First-principles data

We ran DD-RSH-CAM on Mn at an interstitial site (Mn_i) in hafnia in No. 137 (remark: this charge state isn't settled) and found that its nearest-neighbour Mn–O distance, charge state -1 is 2.15 Å and its nearest-neighbour Mn–O distance, charge state -2 is 2.12 Å.